Calculated properties

## the aqueous cleavage of the Zr-O bond of Zr(OH)3-OZr(OH)3 (a cluster model of ZrO2) by HF, 1 further explicit water, etchant at 1 mol/L, a path on which the metal first binds the new group
PBE0-D3(BJ)/SMD//B3LYP-D4 results
remark: this method missed its lab check; the change with temperature is unreliable; rough, as its top isn't a saddle; the metal has fewer neighbors than in many solids, so may react far more easily than its film; the metal may hold too few waters; ωB97M-V's barriers on metals are below measured ones; forms with a further bridge, which can be much lower, were left out
base-10 logarithm of the per-bond Eyring rate in s⁻¹ at 80 °C and an etchant concentration of 1 mol L⁻¹: 5.6

## O vacancy decorated with 2 F atoms near the (001) interface of monoclinic HfO<sub>2</sub> on amorphous SiO<sub>2</sub>, at a depth of 0.5 Å in monoclinic HfO<sub>2</sub> from interface 2
DFT-r2SCAN results
remark: one site in one model; includes a wider rearrangement of the stack; not checked against measurements
binding energy (positive if bound) relative to 2 separate atoms of interstitial F 4.7 Å into the amorphous SiO2 (Fermi level at the VBM of monoclinic HfO2): 6.99 eV
binding energy (positive if bound) relative to 2 separate atoms of interstitial F 4.7 Å into the amorphous SiO2 (Fermi level at mid-gap of monoclinic HfO2): 6.99 eV
binding energy (positive if bound) relative to 2 separate atoms of interstitial F 4.7 Å into the amorphous SiO2 (Fermi level at the CBM of monoclinic HfO2): 2.70 eV

## pristine (2×2) adatom–rest-atom Si(111) slab after HBr adsorption at 7.8 per nm², removal of one surface atom as SiBr4(g), 1.53 nm² slab cell
RPBE//r2SCAN+rVV10 results
remark: not checked against measurements; a rebuilt layer, which a real surface needn't reach; an upper bound
ΔE<sub>rem</sub> (minimum over sites found, any ligands supplied by the surface): -0.38 eV

## amorphous InGaZnO4 with 6.9 OH per nm², band of the antisymmetric deformation of CH3 bonded to C (2 modes per cell) at the reacting site before the step O-H* + O-ZnEt* → (O)2Zn* + C2H6 (earlier: ZnEt2 binds at O-H and loses Et as C2H6), 1.2 nm² cell
r2SCAN+rVV10 results
remark: such values missed their lab check in r2SCAN+rVV10; one small patch, and a learned potential made the glass
position of the band's lowest-lying mode in the harmonic approximation: 1482 cm⁻¹
upper end of the band's harmonic frequency range: 1490 cm⁻¹

## a-HfO<sub>2</sub> on a-In<sub>3</sub>GaZn<sub>2</sub>O<sub>8</sub>, Zn atom (bonded to 3 O at 1.86 to 1.92 Å; 1.3 Å from the defect's centre; 1.5 Å into the amorphous In3GaZn2O8 from the interface) at an O vacancy with added 2 H (charge +4; 0.3 Å into the amorphous In3GaZn2O8 from the interface) in a stack
HSE06 ΔSCF results
remark: atoms' shifts narrowly missed their lab check; one small model of the interface; includes a wider rearrangement of the stack; the passivant doesn't stay bonded at the defect
Zn 2p core-level shift relative to the same atom in the defect-free structure: 1.89 eV

## HfO2 (Pca21), Mg on Hf's site next to Ta on Hf's site, charge 0, spin 1/2, about C1 symmetry, nucleus: Mg with 7 O at 2.10 to 2.44 Å, part of the defect, 2.1 Å from the atom with the most spin
DD-PBE0 on HSE06 geometries results
remark: this charge is never the stable one; the electron may be partly the host's own
²⁵Mg quadrupolar coupling constant C<sub>Q</sub>: 8.44 MHz
∫(ρ↑ − ρ↓) dV over the atom's Voronoi cell: -0.004 electrons

## 4H-silicon carbide (P6<sub>3</sub>mc), hydrogen interstitial defect next to an oxygen interstitial defect, spin magnetic moments of 1 and 0 μB in charge states 0 and -1, respectively, metastable in charge state 0
r2SCAN + one-dimensional multiphonon theory with HSE06 coupling results
remark: one charge is never the lowest (negative U); other routes probably dominate; such values missed their lab check badly, and real capture can be far faster
direct MPE electron capture cross section at 300 K (initial charge 0): 2e-21 cm²

## a-GaZnO (Ga:Zn = 1:1), Ga atom (with a share of the trapped electrons; neighbours O at 1.87, 1.89 and 1.90 Å; nearest metal Ga at 2.54 Å; 1.51 Å from the defect) at an O vacancy (charge 0; the missing O was bonded to 3 Ga; nearest metals Ga at 1.5 Å, Ga at 1.9 Å, Ga at 2.1 Å, Zn at 3.2 Å and Zn at 3.6 Å)
HSE06 on r2SCAN geometries results
remark: such values missed their lab check; a learned potential made the glass; includes a lasting rearrangement of the glass
NQCC C_Q for Ga-71: -13.7 MHz
quadrupolar asymmetry parameter η<sub>Q</sub>: 0.57

## substitutional N on an O site near the amorphous HfO<sub>2</sub>/amorphous InGaZn<sub>4</sub>O<sub>7</sub> interface, 1.7 Å from interface 2 in a-HfO<sub>2</sub>, coordinated by 3 Hf
TASK results
remark: one site in one model; includes a wider rearrangement of the stack; the same calculation in HSE06 missed its lab check
effective correlation energy U_eff at charge state 0: -0.65 eV

## a-GaZnO (Ga:Zn = 5:1), Ga atom (bonded to 5 O; to 6 O without the defect; 3.93 Å from the defect) at an O vacancy (charge 0; the missing O was bonded to 1 Ga and 2 Zn; nearest metals Ga at 1.5 Å, Zn at 1.6 Å, Zn at 2.5 Å, Ga at 3.2 Å and Ga at 3.5 Å)
HSE06 on r2SCAN geometries results
remark: such values missed their lab check; a learned potential made the glass
NQCC C_Q for Ga-71: -21.7 MHz

## GaAl<sub>7</sub>N<sub>8</sub> (Cm), barium dopant on an aluminum site, alloy with ordered site occupancy, 2a crystallographic site with 4 adjacent nitrogen atoms, 1.90 Å away on average
DD-RSH-CAM results
distance between Ba and its nearest neighbor N in the 0 charge state: 2.36 Å
displacement of Ba from the lattice site in charge state 0: 0.18 Å
distance between Ba and its nearest neighbor N in the -1 charge state: 2.39 Å
displacement of Ba from the lattice site in charge state -1: 0.12 Å

## disilicon dinitride oxide (Cmc2<sub>1</sub>), aluminum dopant on a silicon site next to an oxygen antisite on the nitrogen site, charge 0, atom: Al with 2 O at 1.69 to 1.88 Å and 2 N at 1.80 to 1.81 Å, part of the defect
PBEsol ΔSCF on r2SCAN geometries results
remark: such values missed their lab check, which had only other elements
Al 2p core-level binding energy shift relative to substitutional Al on the Si site in charge state -1: 1.51 eV

## reaction Si3H8* → SiH3SiH2* + SiH3* on Si-terminated IrSi(011) (axes b < a < c) precovered with 2.5 CH2CHCH2 per nm², slab cell with a surface area of 1.57 nm²
r2SCAN+rVV10//rev-vdW-DF2 results
remark: the same calculation in rev-vdW-DF2 missed its lab check on clean surfaces' barriers; the layer rearranges into a higher form than its reference, and a lower one may exist; the path may rise further; only an estimate, as no saddle converged; further bonds break past the saddle
E<sub>a</sub>,rev (from separately adsorbed products): 4.07 eV
TS energy vs. gas-phase reactant: 0.27 eV

## bare bixbyite In2O3(111), surface In atom (bonded to 5 O, and to Cl of the adsorbate; 0.8 Å below the adsorbate-free surface's top heavy atom; one of 2 alike) beside reacted SiHCl3 (split into Cl2HSi (on O) and Cl (on In)), coverage 0.56 per nm²
PBEsol ΔSCF on r2SCAN+rVV10 geometries results
remark: its lab check passed, but had no case like this; other products may be lower
binding energy offset of the indium 3d5/2 photoemission peak from the substrate's own peak: -0.01 eV

## cyclo[CH(SiI<sub>3</sub>)CHCHCHCH]* dissociating to (Cp)* + SiI<sub>3</sub>* on the molybdenum/silicon-terminated tetragonal MoSi<sub>2</sub>(110) surface
rev-vdW-DF2 results
remark: this method missed its lab check; the path may rise further; only an estimate, as no saddle converged
E<sub>a</sub> from the adsorbed reactant: 0.18 eV
TS energy vs. gas-phase reactant: -2.82 eV

## gas-phase dissociative ionization e⁻ + MoCl3(OEt) → MoCl3 + OEt⁺ (rearranged) + 2 e⁻
CCSD(T)//ωB97X-D3(BJ) results
remark: not checked against measurements
thermochemical threshold at 0 K: 9.70 eV